According to LAK on r2SCAN geometries, an In atom (bonded to 6 O; 3.54 Å from the defect) at an O vacancy (charge +2; the missing O was bonded to 4 In; nearest metals In at 2.1 Å, In at 2.2 Å, In at 2.3 Å, In at 2.3 Å and In at 3.4 Å) in amorphous In-Zn oxide (In:Zn = 5:1) (remark: such values missed their lab check, which had only other elements; a learned potential made the glass; includes a lasting rearrangement of the glass) has a ¹¹⁵In NQCC (C_Q) of 169 MHz. According to CCSD(T)//PBE0-D3(BJ), the gas-phase reaction GeH3(nPr) → GeH2 + C3H8 (remark: not checked against measurements) has a reaction enthalpy ΔH_r at T = 298 K of 133.5 kJ mol⁻¹. At the PBEsol level, an interstitial Ta atom in 4H-silicon carbide [P6_3mc] (in the lowest-energy configuration along its migration path) (remark: a rival form or path lies close; the supercell may bias an open shell's anisotropy; not checked against measurements) shows a minimum principal component of the elastic dipole tensor for q = 0 (positive = expansive) of 21.6 eV, an intermediate eigenvalue of the elastic dipole tensor in charge state 0 (positive for lattice expansion) of 25.7 eV and a largest eigenvalue of the defect force-dipole tensor at charge 0 (positive when the defect expands the lattice) of 28.7 eV. According to optB88-vdW//r2SCAN+rVV10, the reaction N-H* + MoF6 → N-MoF5* + HF on AlN(0001) with 75% of the surface Al atoms bearing NH2 and 25% bearing NH3 (1.00 nm² supercell) (remark: r2SCAN+rVV10 missed its lab check on barriers; a lower path may exist; a proton moves first, over the path's highest saddle; other bonds change too; the polar slab has an unscreened field) has a transition-state energy (relative to the separated reactants, after a proton's move) of -0.91 eV. At the LAK on r2SCAN geometries level, a Zn atom (bonded to 4 O at 1.85 to 2.18 Å) in amorphous InGaZnO4 with a low mass density of 4.75 g cm⁻³ (quenched, defect-free, sample ID 3) (remark: such values missed their lab check; a learned potential made the glass) shows a QCC C_Q for Zn-67 of -35.2 MHz. At the rev-vdW-DF2//r2SCAN+rVV10 level, NH2/Si(110):H, with each top-layer Si bonded to a single H (coverage 0.80 per nm², reacted: NH3 (with H from the surface, on Si)) (remark: not checked against measurements; electrons probably enter the slab's conduction band, so it's sensitive to the cell and method; other products may be lower) shows an adsorption energy with surface reaction, referenced to the gas-phase molecule (exothermic negative) of -1.85 eV. At the optB86b-vdW level, a bilayer van der Waals heterostructure of PtSe2 on ZrS2 in the antiparallel AbC BaC configuration (stacking notation starts at the bottom, capitals mark anions, common in-plane lattice imposed on the layers) (remark: not checked against measurements; sensitive to the choice of valence shells) shows an energy difference relative to the AbC AcB stacking configuration of 16.02 meV per unit cell and an interlayer distance between facing atomic planes of 3.035 angstrom. At the r²SCAN level, S substituting for W at the coincidence interface of tetragonal WSi2(110) with N-terminated TiN(111) (most stable site, one solute atom per 0.71 nm², matched at 4:9 surface cells, rotated by 0.2°, TiN strained by 1.2% and 0.4%) (remark: an idealized interface, with no sites tried inside the TiN) shows a closest S-Si separation at the solute atom of 2.16 angstrom, a closest S-W separation at the solute atom of 2.48 angstrom, a closest S-N separation at the solute atom of 2.56 angstrom, a Bader charge of the S solute of -1.28 e and a Voronoi volume of the S solute of 15.9 Å^3. At the PBEsol on r2SCAN+rVV10 geometries level, an anatase TiO2 supercell of 16 formula units with 1 Ga and 1 P substituting for Ti (energetically preferred among sampled configurations, mechanically free, P1 structure, axes a ≤ b of the anatase parent cell) (remark: not checked against measurements) shows a ⟨Z*_aa⟩ of P of 3.70 e, an average Born effective charge of P along the b axis of 5.00 e, a mean phosphorus Born dynamical charge along c of 4.70 e, a ⟨Z*_aa⟩ of O of -3.11 e, an average Born effective charge of O along the b axis of -2.90 e and a mean oxygen Born dynamical charge along c of -2.62 e. According to RPBE//rev-vdW-DF2, Ru(CH3NC(CH3)NCH2)(Me-amd) adsorbed on Al-terminated RuAl(100) (Me-amd: N,N'-dimethylacetamidinate) (remark: the same calculation in rev-vdW-DF2 missed its lab check) has a formation energy relative to Ru(s), CH4(g), NH3(g) and H2(g) of 10.54 eV. At the detailed balance with unit sticking on rev-vdW-DF2 level, N2 adsorbed on the Rh (211) facet (remark: this method missed its lab check on binding energies) shows a log10(k_d/s⁻¹) for desorption at 200 °C of 6.7, a log10(k_d/s⁻¹) for desorption at 300 °C of 8.1 and a log10(k_d/s⁻¹) for desorption at 400 °C of 9.1. According to B2GP-PLYP-D3(BJ)//ωB97X-D3(BJ), gaseous MnI(CO)2 (name: dicarbonyliodomanganese) (remark: not checked against measurements; spin-contaminated; probably a little low, as the bonds to iodine come out too short) has a VEA of 0.98 eV and an anion VDE of 2.14 eV. At the ωB97X-D3(BJ) level, the transition state of the gas-phase oxidative addition MoCp2 + NH3 → MoH(NH2)Cp2 (triplet PES) shows a modulus of the imaginary frequency ω‡ of 1297 1/cm, a sum of Hirshfeld atomic charges Σq over the fragment from reactant 1 of 0.08 e and a spin density summed over the first reactant's atoms of 1.76. According to HSE06 band edges on the r2SCAN+rVV10 line-up, a shorted capacitor of polar (Pca21) HfO2 (001) between IrAl(110) electrodes (8 cation planes thick, CsCl-type IrAl strained to fit the film, abrupt single-domain model, polarization counted from cubic fluorite) (remark: this method missed its lab check; sensitive to the k-mesh) has an electron barrier Φ_e at the interface with negative bound polarization charge of 2.98 eV, an electron barrier height for polarization directed toward the interface of 2.97 eV, a hole barrier Φ_h at the interface with negative bound polarization charge of 3.17 eV and a hole Schottky barrier height with polarization pointing toward the interface of 3.18 eV. At the r2SCAN with HSE06 band edges level, Si on O's site in cubic SrTiO3 [Pm-3m] (in the growth that favours it most, with chemical potentials relative to the elements of -0.59 eV for Si and -5.03 eV for O) (remark: the perfect host is probably unstable at 0 K; not checked against measurements) shows a defect formation energy ΔH_D,q (q = +4, E_F = E_V) of -7.47 eV and a defect formation energy ΔH_D,q (q = +2, E_F = E_V) of -1.02 eV. According to transition-state theory on optB88-vdW//r2SCAN+rVV10, the reaction N-H* + MoOF4 → N-MoOF3* + HF on β-Si3N4(0001) with 6.0 OH/nm² and 6.0 NH/nm² (in-plane cell area 1.50 nm², pressure of the gas 10 Pa) (remark: r2SCAN+rVV10 missed its lab check on sticking probabilities; a lower path may exist; includes a surface proton's move; other bonds change too; the slab has a lower form; with estimated vibrations) has a common logarithm of the net per-site reaction rate in s⁻¹ at 150 °C, competition from other reactions ignored of -15.8, a common logarithm of the net per-site reaction rate in s⁻¹ at 250 °C, competition from other reactions ignored of -12.6, a common logarithm of the net per-site reaction rate in s⁻¹ at 350 °C, competition from other reactions ignored of -10.6 and a common logarithm of the net per-site reaction rate in s⁻¹ at 450 °C, competition from other reactions ignored of -9.0. At the r²SCAN level, Ga-site Nb in β-gallium oxide (lowest-energy configuration for each charge state) (remark: the supercell may bias an open shell's anisotropy; not checked against measurements) shows a minimum eigenvalue of the elastic dipole tensor P(q = +1), electron chemical potential at the VBM (positive for a defect that expands the host) of 5.3 eV, a middle of the three eigenvalues of the elastic dipole P, charge state q = +1, Fermi level pinned at the VBM, P > 0 for expansion of 6.8 eV and a largest principal elastic dipole component, q = +1, Fermi level referenced to and set at the VBM (positive sign for lattice dilation) of 10.3 eV. At the ωB97M-V with measured sublimation enthalpies and rev-vdW-DF2's formation energy of the solid level, the reaction Ti(CH3)2Cp2(g) + 2 SiH4(g) → TiSi2(s) + 6 C2H4(g) (remark: this method missed its lab check) shows a Δ_rH(298 K) of 0.19 eV. At the PBEsol ΔSCF on r2SCAN+rVV10 geometries level, a Br atom (bonded to H, and to Ru of the surface) of intact adsorbed HBr on pristine Ru(0001) (adsorbed at a surface density of 0.99 × 10¹⁴ per cm²) (remark: not checked against measurements; at best metastable, as a reacted form is lower) shows a Br 3d5/2 core-electron binding energy shift (ΔCEBE) relative to Br bound to H in an isolated HBr molecule once the adsorbate-free substrate's work function is added of -1.65 eV. At the scalar-relativistic r2SCAN level, a neutral B atom interacting with a neutral Ir atom in vacuum (interaction energy as a fraction of the bare internuclear repulsion, lowest state identified) (remark: not checked against measurements; lacks spin-orbit coupling, which matters here) shows a Coulomb screening function at an internuclear distance of 0.7 Å of 0.0243, a Coulomb screening function at an internuclear distance of 0.8 Å of 0.0162, a Coulomb screening function at an internuclear distance of 0.9 Å of 0.0105, a Coulomb screening function at an internuclear distance of 1 Å of 0.00641, a Coulomb screening function at an internuclear distance of 1.1 Å of 0.00364 and a Coulomb screening function at an internuclear distance of 1.2 Å of 0.00174. According to PBEsol, copper [Fm-3m] ([11-2] shear on (111) at fixed hydrostatic p = 4 GPa, other σ_ij relaxed, σ and ε taken with respect to the unsheared state at p) has a Cauchy shear stress τ under 15.8% shear deformation of 2.59 GPa and a Cauchy shear stress τ under 17.5% shear deformation of 2.46 GPa. At the rev-vdW-DF2 level, CH2OH dissociation into CH2 and OH on the Si-terminated (011) surface of MnP-type RhSi (lattice axes b < a < c) (remark: this method missed its lab check) shows a transition-state energy relative to the adsorbed reactant of 0.40 eV. At the HSE06 on r2SCAN geometries level, an O atom (bonded to 3 Ga at 1.86 to 2.18 Å) in amorphous In-Ga oxide (In:Ga = 1:5) (defect-free, quenched sample 2) (remark: such values missed their lab check; a learned potential made the glass) shows a ¹⁷O C_Q of 5.11 MHz. At the r2SCAN+rVV10//rev-vdW-DF2 level, SiFI2 on Si-terminated CoSi2(111) (remark: the same calculation in rev-vdW-DF2 missed its lab check) shows a formation energy with HF(g), SiH4(g), HI(g) and H2(g) as reference species of -4.07 eV.